Calculated properties

Formula & Case & Functional & Remark & Result \\
\hline
Co(CO)3(NO) on clean CoSi2(111) with a Si-Co-Si trilayer termination & molecularly adsorbed at 0.91 per nm² & r²SCAN+rVV10 & at best metastable, as a reacted form is lower in r2SCAN+rVV10 & shortest bond from adsorbate Co to surface Si 2.35 Å; shortest bond from adsorbate N to surface Co 1.88 Å; shortest bond from adsorbate N to surface Si 1.87 Å; shortest bond from adsorbate O to surface Si 1.76 Å; largest change in N-O bond length on adsorption 0.286 Å; largest change in Co-N bond length on adsorption 0.284 Å \\
atomic Co adsorbed on Co/Si-terminated CoSi(100) precovered with 13.7 Si per nm² & 1.17 nm² cell & rev-vdW-DF2 & - & shortest bond from adsorbate Co to surface Si 2.22 Å; shortest bond from adsorbate Co to surface Co 2.68 Å \\